PBEsol gives CdHgZn₂S₄ (Cm) (uniaxial strain ∥ [010]: +1.5%, transverse dimensions constant) (remark: doubtful) an ε(0) of 11.8.

PET-OMat-S (machine-learned potential) gives NbGa₃ (I4/mmm) (uniaxial strain ∥ [001]: +1.6%, transverse dimensions constant) (remark: without LO-TO splitting) a highest-frequency Γ mode without LO–TO splitting of 233 cm-1.

EAM (force field) gives Ta6AgAu3 (Amm2) (remark: doubtful: it relaxed to a cell whose proportions differ from the given one's by over 8%) a VRH shear modulus G of 44.41 GPa, a Young's modulus E in the Hill approximation of 121.5 GPa, an ω_max(Γ) of the simulation cell of 160.3 cm-1, a mixing energy relative to Ta₃Au₂ and Ta₃Ag₂ in the I4/mmm structure of -5.822 meV/atom, a Poisson's ratio (Hill) of 0.368 and a polycrystalline longitudinal sound velocity of 3.612 km s⁻¹.

PBEsol predicts that ZrNb₃C₄ (Pmmm) has an average DOS within approximately ±0.2 eV of the Fermi level of 0.358 states/eV per atom, a VRH shear modulus G of 205.2 GPa, a Young's modulus E in the Hill approximation of 500.9 GPa, a Poisson's ratio (Hill) of 0.220, a polycrystalline longitudinal sound velocity of 8.667 km s⁻¹ and a transverse acoustic velocity v_T in polycrystalline form of 5.192 km s⁻¹.

HSE06 gives Ca₂SnSe₃ (P-3m1) an atomic volume of 26.9 Å^3/atom.

HSE06 predicts that hafnium monosulfide (HfS) (F-43m) (remark: doubtful: it includes the strain energy of another functional's geometry) has a formation energy of -0.79 eV per atom.

r2SCAN gives thortveitite-type Sc2Ge2O7 (C2/m) a volumetric mass density of 4.203 g/cm^3, a mean distance to the closest neighbouring atom of 1.804 Å, a unit-cell edge length a of 6.568 Å, a b of 8.700 Å, a c-axis length of 4.921 Å and a conventional unit cell angle β of 102.7 degrees.

HISS predicts that Zr₂Pt₂GaP (I-42d) has a calculated bandgap of 1.58 eV.

LDA gives V₄Co₄SiGe₃ (P-43m) an effective mass of electrons of 0.35 m0.

r2SCAN predicts that ZrC₂ (P6/mmm) (lattice parameters set to ZrB₂ values) has an average DOS within approximately ±0.2 eV of the Fermi level of 0.312 states/eV per atom and a Fermi-surface average of v_F of 8.372 10⁵ m/s.

r2SCAN predicts that La₂Ge₂S (R-3m) (remark: without LO-TO splitting) has a highest-frequency Γ mode without LO–TO splitting of 223 cm-1.

r2SCAN predicts that Al₂PSb (R3m) (pressurized to 2 GPa) has a volumetric change of -2.715 %.

HSE06 gives In5P2AsSb2 (I-4m2) a calculated bandgap of 0.38 eV.

PBEsol gives Pt₄Ni₆LiAu (I4/mmm) a bulk modulus B_0 of 205 GPa.

PBEsol predicts that chalcopyrite copper indium diselenide (I-42d) has a unit-cell edge length a of 5.767 Å, a c-axis length of 11.61 Å, a volumetric mass density of 5.786 g/cm^3, a mean distance to the closest neighbouring atom of 2.452 Å and a mean In–neighbor distance (4 nearest neighbors) of 2.619 Å. Experimentally, it has a = 5.789, c = 11.612 Å (chalcopyrite, 298 K) and a density of 5.77 g/cm³ (chalcopyrite).

r2SCAN gives BeZnSeTe (P3m1) (at 1 GPa) a unit-cell edge length a of 3.973 Å, a c-axis length of 6.541 Å, a volumetric mass density of 5.216 g/cm^3, a mean distance to the closest neighbouring atom of 2.336 Å, a shortest bond length from Te to its first coordination sphere of 2.443 Å and a longest Te–neighbour distance in the first coordination sphere of 2.617 Å.

HSE06+D3(BJ) gives sulfur trioxide (SO₃) (P2₁/c) ((010)-plane biaxial strain: +3%) a calculated direct band gap of 7.846 eV.

PBEsol predicts that Ge₇Si₃ (Imm2) has a VRH shear modulus G of 53.95 GPa, a Young's modulus E in the Hill approximation of 130.8 GPa, a Poisson's ratio (Hill) of 0.212, a Vickers hardness predicted by an empirical model of 8.147 GPa and a polycrystalline longitudinal sound velocity of 5.728 km s⁻¹.

r2SCAN predicts that Fe₃TiSi₂ (P-3m1) (remark: doubtful) has an effective mass of electrons of 2.10 m0.

rev-vdW-DF2 predicts that CSi₃ (Cm) has an average DOS within approximately ±0.4 eV of the Fermi level of 0.092 states/eV per atom.

PET-OMAD-S (machine-learned potential) predicts that Ca3SnSe4 (Pm-3m) has a VRH shear modulus G of 28.98 GPa, a Young's modulus E in the Hill approximation of 73.37 GPa, an ω_max(Γ) of the simulation cell of 183.6 cm-1, a Poisson's ratio (Hill) of 0.266, a polycrystalline longitudinal sound velocity of 4.499 km s⁻¹ and a transverse acoustic velocity v_T in polycrystalline form of 2.541 km s⁻¹.

PET-OMat-S (machine-learned potential) predicts that CdHgS2 (P3m1) has a mean phonon thermal conductivity κ_ph at a temperature of 300 K of 2.391 W/m-K, a κ_lat ⊥ c at room temperature of 2.613 W/m-K, a c-axis κ_lat at room temperature of 1.947 W/m-K and a mean phonon thermal conductivity κ_ph at room temperature, excluding phonon-isotope scattering of 2.422 W/m-K.

PBEsol gives HfCu₂ (P6/mmm) ((0001)-plane biaxial strain: +1.5%) an atomic volume of 14.7 Å^3/atom.

PET-MAD-S 1.6 (machine-learned potential) gives LaCu₄Pd (F-43m) an atomic volume of 15.3 Å^3/atom.

r²SCAN-L predicts that CsCl-type ruthenium aluminide (-1.5% uniaxial strain parallel to [111]) has an average DOS within approximately ±0.2 eV of the Fermi level of 0.791 states/eV per atom, a Fermi-surface average of v_F of 5.519 10⁵ m/s, an intraband plasma frequency ω_p (isotropic average) of 7.763 eV, a basal-plane Drude plasma energy ħω_p of 7.726 eV, a ħω_p,c of 7.835 eV and an orientation-averaged ρλ product of 5.590 10⁻¹⁶ Ω m².

HSE06 gives Sr₂NiCuAs₂ (P-6m2) a minimum optical phonon frequency ω_min at the Γ point (imaginary modes negative) of 75.65 cm-1.

PBEsol+DMFT gives 2H-molybdenum ditelluride (P6₃/mmc) a largest long-lived d-shell local moment in the paramagnetic state of 0.054 μ_B and a largest instantaneous d-shell magnetic moment of 1.785 μ_B.

SOGGA11 gives silver thiophosphate (Ag₃PS₄) (P-43m) a minimum optical phonon frequency ω_min at the Γ point (imaginary modes negative) of 23.45 cm-1.

r²SCAN+rVV10+SOC gives SrCaNI (P-3m1) a calculated direct band gap of 2.373 eV.

PBEsol predicts that Ag₂MgGeS₂Te₂ (Fmm2) has a bulk modulus B_0 of 51 GPa.

PBEsol gives TaWMoN3 (R3) a resistivity ρ at 300 K of 25.5 micro-ohm cm.

r2SCAN gives orthorhombic BaSi2 (Pnma) (+1% uniaxial strain along [001]) a strain energy of 0.448 meV/atom and an applied uniaxial stress (σ > 0 for tension) of 0.480 GPa.